DFT-PBEsol run on copper(II) selenite (CuSeO3) (P21/m) finished: mean distance between the Cu site and its first-shell neighbors = 2.111 Å
DFT-r2SCAN run on Ca2Cu3Ga (Cm) finished: mean distance between the Cu site and its first-shell neighbors = 2.876 Å
r2SCAN+D3(BJ) run on C2H3CuClN (P21/m) finished: mean distance between the Cu site and its first-shell neighbors = 1.805 Å
DFT-PBEsol run on Ba2Cu3Al (Cm) finished: mean distance between the Cu site and its first-shell neighbors = 2.480 Å
DFT-r2SCAN run on Ca4Cu2SbAsBi2 (Cm) finished: mean distance between the Cu site and its first-shell neighbors = 2.858 Å